PBE run on NbSSe, 2D sheet finished: density of states within about 0.2 eV of the Fermi level = 0.793 states/eV per atom
PBEsol run on ordered PtGe0.5Si0.5 (space group Pmc2_1, orthorhombic) finished: density of states within about 0.2 eV of the Fermi level = 0.238 states/eV per atom
RPBE run on GaCoCr2 (space group Fm-3m, cubic) finished: density of states within about 0.2 eV of the Fermi level = 1.216 states/eV per atom, mean Fermi velocity = 1.743 10⁵ m/s, spin polarisation near the Fermi level = 62.08 %, largest spin moment on one atom = 2.368 μB
PBE run on VSTe, sheet finished: density of states within about 0.2 eV of the Fermi level = 0.512 states/eV per atom, spin polarisation near the Fermi level = -49.57 %, largest spin moment on one atom = 0.608 μB